crystal & symmetry & case & theory & remark & result & observed \\
\hline
strontium yttrium gallium telluride (SrYGaTe$_4$) & P$\bar{3}$1m, No. 162 & - & r²SCAN & - & magnetic moment 0.00 μB/atom & - \\
CaCuMnSe$_{4}$Zn & I-4 & - & r²SCAN & - & D$_{calc}$ 4.85 g cm⁻³; energy relative to the most stable decomposition products 150 meV atom⁻¹; cohesive energy (E$_{coh}$) 3.53 eV per atom; electronic density of states at the Fermi level N(E$_F$) 0.24 per eV per atom & - \\
ZnInMoO4 & Imma & - & r²SCAN+U & - & magnetic moment 0.00 μB/atom & - \\
strontium cobalt scandium sulfide (SrCoSc$_2$S$_6$) & Cm, No. 8 & - & the learned potential PET-OMATPES, at its own relaxed structure and not DFT's & - & mean atomic volume of the MLFF-optimized structure 19.70 Å³ per atom; formation energy from a machine learning potential at its own optimized geometries -1.671 eV per atom; energy relative to competing phases from a machine-learning potential at its own optimized geometries 74 meV atom⁻¹ & - \\
niobium nickel arsenide (NbNi$_2$As$_3$) & P6$_3$/mmc, No. 194 & - & r²SCAN+rVV10 & - & theoretical E$_g$ 0.00 eV & - \\
OsSb2O7 & C2/c & - & r²SCAN+rVV10 & - & cell volume per atom 11.2 Å³ per atom & - \\
rubidium dysprosium aluminum oxide (RbDy$_2$AlO$_5$) & R32, No. 155 & - & r²SCAN & 4f moments left out & magnetic moment 0.00 μB/atom & - \\
Y$_5$AsP$_3$ & Cm, No. 8 & - & HSE06 & - & magnetic moment 0.00 μB/atom & - \\
V$_3$B$_2$O$_6$ & Pnnm, No. 58 & double counting: following, bands: r2scan, kelvin: 600 & r²SCAN+DMFT at 600 K & - & magnetic-ion character at the poorer band edge in DMFT, set to 0 if gapless or if a wide band determines the gap 72 % & - \\
lutetium copper iron oxide (Lu$_2$CuFeO$_5$) & P$\bar{6}$m2, No. 187 & - & r²SCAN+U & - & shear modulus 48 GPa; elastic modulus (E) 130 GPa & - \\
berlinite (AlPO4) & P3221 & - & r²SCAN+rVV10 & - & ΔH$_f$ -2.89 eV per atom & formation enthalpy = -1734 kJ/mol (berlinite, hexagonal, 298 K) \\
TiGaIn$_3$Fe$_6$MnO$_{18}$ & Pnn2, No. 34 & (031) slab & r²SCAN+U & - & surface energy 1.09 J/m2 & - \\
LiBiSe2 & R-3m & - & r²SCAN+rVV10 & - & ΔH$_f$ -0.83 eV per atom & - \\
Fe5Ni5Si6 & Amm2 & double counting: fixed, bands: r2scan, kelvin: 600 & r²SCAN+DMFT at 600 K with a fixed double counting & - & magnetic-ion character at the poorer band edge in DMFT, set to 0 if gapless or if a wide band determines the gap 0.00 % & - \\
holmium iridium boride (Ho$_8$Ir$_{24}$B$_5$) & R$\bar{3}$m, No. 166 & - & r²SCAN & - & shear modulus 119.8 GPa; elastic modulus (E) 308 GPa & - \\
V$_4$MnFe$_3$ intermetallic & P4/mmm, No. 123 & (113) slab & r²SCAN & - & surface energy 2.82 J/m2 & - \\
HfNbMn$_2$ intermetallic & Fm$\bar{3}$m, No. 225 & NM calculation & r²SCAN & - & ΔH$_f$ 0.04 eV per atom & - \\
InW6O6 & P-31m & - & r²SCAN & - & D$_{calc}$ 11.19 g cm⁻³; cohesive energy (E$_{coh}$) 6.53 eV per atom; electronic density of states at the Fermi level N(E$_F$) 0.153 per eV per atom & - \\
gallium titanium oxide (Ga$_5$TiO$_4$) & C2/m, No. 12 & - & r²SCAN & - & D$_{calc}$ 5.28 g cm⁻³; energy relative to the most stable decomposition products 59 meV atom⁻¹; cohesive energy (E$_{coh}$) 4.67 eV per atom; electronic density of states at the Fermi level N(E$_F$) 0.10 per eV per atom & - \\
zinc-blende Ge$_{0.5}$Si$_{0.5}$ & - & - & r²SCAN & - & K$_0$ 84 GPa & - \\
CdCl2-type cobalt dichloride & R$\bar{3}$m, No. 166 & - & r²SCAN+U+rVV10 & - & maximum magnetic moment on an individual atom 2.67 μ_B; magnetisation μ$_{0M}$ 0.00 T; min(E$_{non}$-FM) − E$_{FM}$ -1 meV per magnetic atom & ordered moment = 3.1 μB (rhombohedral, for Co, neutron diffraction) \\
LiNbO3-type InFeO$_3$ & - & transition: Néel & HSE06 fit to orders & - & MFA antiferromagnetic ordering temperature T_N by total-energy mapping with the HSE06 hybrid functional 569 K; HSE06 Weiss constant from a fit to ordered spin states -611 K; spin-wave bandwidth (HSE06, total-energy mapping) 59 meV; magnon speed from a fit to HSE06 energies of magnetic configurations 20.8 km/s & - \\
potassium magnesium antimonide (KMgSb) & P4/nmm, No. 129 & - & DD-r²SCANH with spin-orbit coupling & - & energy by which the lowest direct gap exceeds the band gap with the DD-r2SCANH functional 0.01 eV & - \\
vanadium iron boride (V$_{14}$Fe$_3$B$_2$) & Cmmm, No. 65 & - & r²SCAN & - & magnetic moment 0.08 μB/atom & - \\